1. Al4Ir3(0001) surface (R-3m), t_film = 6.7 Å: PBEsol (remark: doubtful) work function 4.43 eV